Computed values

crystal, system, functional, remark, "segregation energy from its most stable form, off the lattice sites beside an empty Si site, in bulk TiSi2 (negative if bound) (most stable site) [eV]"
C-for-Si substitutional defect at the coincidence heterointerface between C54 TiSi2(001) and Ta-terminated WC-type TaN(0001), "area per solute 1.38 nm², commensurate at 7:19 surface cells, twist angle of 4.2°, in-plane strains of -1.2% and -1.8% in TaN, lattice axes labelled a < b < c", RPBE, "not checked against measurements; an idealized interface, with no sites tried inside the TaN", -2.00